DFT results

We ran PBEsol on HSE06 geometries on an O vacancy (charge +2; 6.0 Å into the β-Ga2O3 from the interface; nearest its centre are Ga at 2.2 Å, Ga at 2.3 Å and Ga at 2.3 Å) in a stack of amorphous Al2O3 on β-Ga2O3(-201) (remark: atoms' shifts narrowly missed their lab check; one small model of the interface; the glass has partly ordered) and found that its defect-induced O 1s BE shift without final-state effects (mean of 2 atoms 3.0 Å from the defect center) is 0.56 eV, its initial-state Ga 2p binding energy shift due to the defect, for a single atom 3.1 Å from the defect centre is 0.31 eV, its initial-state O 1s binding energy shift due to the defect, for a single atom 3.2 Å from the defect centre is 0.37 eV and its initial-state Ga 2p binding energy shift due to the defect, for a single atom 3.4 Å from the defect centre is 0.47 eV. We ran PBEsol on r2SCAN geometries on Al on Zr's site (2.8 Å into the orthorhombic Hf0.5Zr0.5O2 from the electrode's outer plane that the polarization points towards; nearest its centre are Al at 0.0 Å, O at 1.8 Å and O at 1.9 Å) in a stack of TiN(111)/orthorhombic Hf0.5Zr0.5O2/TiN(111) stack (remark: atoms' shifts narrowly missed their lab check; one small model of the interface; the stack's own moments are left out) and found that its initial-state O 1s binding energy shift due to the defect, for a single atom 3.0 Å from the defect centre is -0.05 eV, its initial-state Hf 4f binding energy shift due to the defect, for a single atom 3.1 Å from the defect centre is -0.10 eV, its initial-state O 1s binding energy shift due to the defect, for a single atom 3.2 Å from the defect centre is -0.32 eV, its initial-state Hf 4f binding energy shift due to the defect, for a single atom 3.2 Å from the defect centre is 0.03 eV, its initial-state Ti 2p binding energy shift due to the defect, for a single atom 3.5 Å from the defect centre is 0.19 eV and its defect-induced Hf 4f XPS binding energy shift in the initial-state approximation for the one atom of the lower-valued of 2 types located 3.5 Å from the center of the defect is -0.21 eV. When an O vacancy with 2 N in place of 2 O beside it (charge +3; spin moment 1 μB; 0.8 Å into the amorphous Al2O3 from the interface; nearest its centre are N at 0.2 Å, N at 1.3 Å and Al at 1.9 Å) in a stack of amorphous InGaZn4O7 capped with amorphous Al2O3 is calculated with PBEsol on HSE06 geometries (remark: atoms' shifts narrowly missed their lab check; one small model of the interface; includes a wider rearrangement of the stack; atoms move off their sites), the defect-induced O 1s XPS binding energy shift in the initial-state approximation for the one atom of the lower-valued of 2 types located 2.9 Å from the center of the defect is 0.55 eV, the defect-induced O 1s BE shift without final-state effects (one atom 2.9 Å from the defect center, higher signed value of the 2 site types there) is 1.17 eV, the defect-induced O 1s XPS binding energy shift in the initial-state approximation for the one atom of the lower-valued of 2 types located 3.0 Å from the center of the defect is 0.54 eV, the defect-induced O 1s BE shift without final-state effects (one atom 3.0 Å from the defect center, higher signed value of the 2 site types there) is 1.52 eV, the initial-state O 1s binding energy shift due to the defect, for a single atom 3.1 Å from the defect centre is 1.19 eV and the initial-state Zn 2p binding energy shift due to the defect, for a single atom 3.2 Å from the defect centre is 1.17 eV. We ran PBEsol on HSE06 geometries on an O vacancy with 2 N in place of 2 O beside it (charge +3; spin moment 1 μB; 1.0 Å into the amorphous In2O3 from the interface; nearest its centre are O at 1.7 Å, In at 1.8 Å and Hf at 2.2 Å) in a stack of amorphous In2O3 capped with amorphous HfO2 (remark: atoms' shifts narrowly missed their lab check; one small model of the interface; includes a wider rearrangement of the stack; an unsure alignment; atoms move off their sites; the defect has rebonded away from its first site) and found that its initial-state O 1s binding energy shift due to the defect, for a single atom 1.7 Å from the defect centre is 0.27 eV, its initial-state In 3d binding energy shift due to the defect, for a single atom 1.8 Å from the defect centre is 0.61 eV, its initial-state Hf 4f binding energy shift due to the defect, for a single atom 2.2 Å from the defect centre is -0.04 eV, its defect-induced O 1s XPS binding energy shift in the initial-state approximation for the one atom of the lower-valued of 2 types located 2.3 Å from the center of the defect is 0.32 eV, its defect-induced O 1s BE shift without final-state effects (one atom 2.3 Å from the defect center, higher signed value of the 2 site types there) is 0.84 eV and its initial-state In 3d binding energy shift due to the defect, for a single atom 2.6 Å from the defect centre is 0.52 eV. When a regular Si-Si bond with added F (charge +1; 0.2 Å into the amorphous SiO2 from the interface; nearest its centre are F at 0.1 Å, Si at 1.7 Å and Si at 1.7 Å) in a stack of SiO2/Si(001) stack is calculated with PBEsol on HSE06 geometries (remark: atoms' shifts narrowly missed their lab check; one small model of the interface), the initial-state O 1s binding energy shift due to the defect, for a single atom 5.1 Å from the defect centre is 0.45 eV. When N on O's site (1.3 Å outside the electrode's outer plane; nearest its centre are N at 0.0 Å, W at 2.0 Å and W at 2.1 Å) in a stack of amorphous HfO2 sandwiched between W(110) electrodes with 6.2 additional O atoms/nm² is calculated with PBEsol on r2SCAN geometries (remark: atoms' shifts narrowly missed their lab check; one small model of the interface; the stack has a lower, rebuilt form), the defect-induced O 1s BE shift without final-state effects (one atom 3.5 Å from the defect center, higher signed value of the 2 site types there) is 0.03 eV, the initial-state W 4f binding energy shift due to the defect, for a single atom 3.6 Å from the defect centre is 0.03 eV and the initial-state W 4f binding energy shift due to the defect, for a single atom 3.7 Å from the defect centre is 0.05 eV. We ran PBEsol on HSE06 geometries on an O vacancy with added S (charge 0; 2.6 Å into the amorphous InGaZnO4 from the interface; nearest its centre are S at 0.0 Å, Ga at 2.2 Å and Zn at 2.3 Å) in a stack of amorphous InGaZnO4 capped with amorphous Al2O3 (remark: atoms' shifts narrowly missed their lab check; one small model of the interface) and found that its initial-state O 1s binding energy shift due to the defect, for a single atom 3.3 Å from the defect centre is 0.06 eV, its initial-state O 1s binding energy shift due to the defect, for a single atom 3.4 Å from the defect centre is -0.03 eV and its initial-state O 1s binding energy shift due to the defect, for a single atom 3.5 Å from the defect centre is -0.03 eV. When an O vacancy (charge +2; 3.1 Å into the amorphous SiO2 from the interface; nearest its centre are O at 1.2 Å, O at 1.7 Å and Si at 2.0 Å) in a stack of amorphous Hf0.5Zr0.5O2 on amorphous SiO2 is calculated with PBEsol on HSE06 geometries (remark: atoms' shifts narrowly missed their lab check; one small model of the interface; includes a wider rearrangement of the stack), the initial-state O 1s binding energy shift due to the defect, for a single atom 1.2 Å from the defect centre is 0.45 eV, the initial-state O 1s binding energy shift due to the defect, for a single atom 1.7 Å from the defect centre is 2.04 eV, the initial-state Si 2p binding energy shift due to the defect, for a single atom 2.0 Å from the defect centre is 1.91 eV, the initial-state Si 2p binding energy shift due to the defect, for a single atom 2.1 Å from the defect centre is 0.39 eV, the initial-state O 1s binding energy shift due to the defect, for a single atom 2.6 Å from the defect centre is 0.37 eV and the initial-state Si 2p binding energy shift due to the defect, for a single atom 2.7 Å from the defect centre is 0.46 eV. We ran PBEsol on r2SCAN geometries on interstitial O (1.7 Å into the amorphous Al2O3 from the electrode's outer plane; nearest its centre are O at 0.0 Å, Al at 1.7 Å and Ti at 1.7 Å) in a stack of metal-insulator-metal stack (amorphous Al2O3, TiN(001) electrodes, O excess of 5.2 atoms/nm²) (remark: atoms' shifts narrowly missed their lab check; one small model of the interface; the stack has a lower, rebuilt form; includes a wider rearrangement of the stack; atoms move off their sites) and found that its initial-state O 1s binding energy shift due to the defect, for a single atom 3.2 Å from the defect centre is -0.07 eV, its initial-state Ti 2p core-electron binding energy shift (ΔCEBE) induced by the defect on one atom lying 3.3 Å from its centre, the 3rd of 3 classes at that radius from highest to lowest value is -0.16 eV, its initial-state Ti 2p core-electron binding energy shift (ΔCEBE) induced by the defect on one atom lying 3.3 Å from its centre, the 2nd of 3 classes at that radius from highest to lowest value is 0.18 eV and its defect-induced initial-state Ti 2p binding-energy shift for one atom 3.3 Å from the defect center (highest value among 3 site types at that distance) is 0.51 eV. We ran PBEsol on HSE06 geometries on an O vacancy (charge +2; 4.0 Å into the amorphous In3GaZn2O8 from the interface; nearest its centre are O at 0.2 Å, In at 2.1 Å and In at 2.1 Å) in a stack of amorphous In3GaZn2O8 capped with amorphous HfO2 (remark: atoms' shifts narrowly missed their lab check; one small model of the interface; atoms move off their sites; the defect has rebonded away from its first site) and found that its defect-induced O 1s BE shift without final-state effects (mean of 2 atoms 3.4 Å from the defect center) is 0.35 eV, its initial-state O 1s binding energy shift due to the defect, for a single atom 3.5 Å from the defect centre is 0.98 eV, its initial-state O 1s binding energy shift due to the defect, for a single atom 3.7 Å from the defect centre is 1.03 eV and its initial-state Zn 2p binding energy shift due to the defect, for a single atom 3.8 Å from the defect centre is 0.38 eV. We ran PBEsol on HSE06 geometries on an O vacancy (charge 0; 0.6 Å into the amorphous SiO2 from the interface; nearest its centre are Si at 1.3 Å, Hf at 2.1 Å and O at 2.4 Å) in a stack of (001)-oriented monoclinic HfO2 on amorphous SiO2 (remark: atoms' shifts narrowly missed their lab check; one small model of the interface) and found that its initial-state O 1s core-electron binding energy shift (ΔCEBE) induced by the defect on one atom lying 2.7 Å from its centre, the 2nd of 3 classes at that radius from highest to lowest value is -0.28 eV, its defect-induced initial-state O 1s binding-energy shift for one atom 2.7 Å from the defect center (highest value among 3 site types at that distance) is 0.10 eV, its initial-state Si 2p binding energy shift due to the defect, for a single atom 2.8 Å from the defect centre is -0.03 eV, its initial-state O 1s binding energy shift due to the defect, for a single atom 2.8 Å from the defect centre is -0.01 eV, its initial-state O 1s binding energy shift due to the defect, for a single atom 3.0 Å from the defect centre is 0.12 eV and its defect-induced O 1s BE shift without final-state effects (mean of 2 atoms 3.1 Å from the defect center) is 0.03 eV. When an O vacancy with added H (charge +1; 0.1 Å into the Si from the interface; nearest its centre are Si at 0.9 Å, H at 1.0 Å and Si at 2.1 Å) in a stack of Si4O5N2/Si(001) stack is calculated with PBEsol on HSE06 geometries (remark: atoms' shifts narrowly missed their lab check; one small model of the interface), the initial-state O 1s binding energy shift due to the defect, for a single atom 4.0 Å from the defect centre is 0.42 eV, the defect-induced Si 2p XPS binding energy shift in the initial-state approximation for the one atom of the lower-valued of 2 types located 4.2 Å from the center of the defect is 0.43 eV, the defect-induced Si 2p BE shift without final-state effects (one atom 4.2 Å from the defect center, higher signed value of the 2 site types there) is 0.50 eV, the defect-induced Si 2p BE shift without final-state effects (mean of 2 atoms 4.4 Å from the defect center) is 0.43 eV and the initial-state O 1s binding energy shift due to the defect, for a single atom 4.5 Å from the defect centre is 0.25 eV. We ran PBEsol on HSE06 geometries on an O vacancy (charge 0; 1.7 Å into the amorphous Al2O3 from the interface at the N face (000-1) of Al0.25Ga0.75N; nearest its centre are H at 0.4 Å, Al at 1.9 Å and Al at 2.0 Å) in a stack of Al2O3-covered Al0.25Ga0.75N(0001) (remark: atoms' shifts narrowly missed their lab check; one small model of the interface; the glass has partly ordered; atoms move off their sites; a bond of the stack has broken) and found that its initial-state O 1s binding energy shift due to the defect, for a single atom 3.3 Å from the defect centre is 0.20 eV, its initial-state Al 2p binding energy shift due to the defect, for a single atom 3.5 Å from the defect centre is 0.33 eV and its initial-state N 1s binding energy shift due to the defect, for a single atom 3.5 Å from the defect centre is -1.53 eV. We ran PBEsol on r2SCAN geometries on an O vacancy (2.0 Å into the amorphous ZrO2 from the electrode's outer plane; nearest its centre are O at 0.4 Å, Zr at 1.9 Å and Ti at 2.0 Å) in a stack of metal-insulator-metal stack (amorphous ZrO2, TiN(001) electrodes, O excess of 5.2 atoms/nm²) (remark: atoms' shifts narrowly missed their lab check; one small model of the interface; includes a wider rearrangement of the stack; atoms move off their sites; the defect has rebonded away from its first site) and found that its initial-state O 1s binding energy shift due to the defect, for a single atom 2.8 Å from the defect centre is -0.02 eV, its initial-state N 1s binding energy shift due to the defect, for a single atom 2.8 Å from the defect centre is 0.05 eV, its initial-state O 1s binding energy shift due to the defect, for a single atom 2.9 Å from the defect centre is 0.38 eV, its initial-state O 1s binding energy shift due to the defect, for a single atom 3.1 Å from the defect centre is 0.23 eV, its initial-state N 1s binding energy shift due to the defect, for a single atom 3.2 Å from the defect centre is 0.09 eV and its initial-state Ti 2p binding energy shift due to the defect, for a single atom 3.2 Å from the defect centre is -0.06 eV.